Calculated properties

At the ωB97X-D3(BJ) level, gaseous Se(NH2)(OtBu)⁻ (doublet, anion of: amido(tert-butoxo)selenium) shows a Hirshfeld charge on Se of -0.21 e, a Hirshfeld fragment charge of the amide (NH2) ligand of -0.15 e, a Hirshfeld partial charge of the tert-butoxo ligand of -0.64 e, a net Hirshfeld spin population at the Se site of 0.65, a Hirshfeld spin population ρs(amido) of 0.05 and a Hirshfeld spin population on the tert-butoxide ligand of 0.30.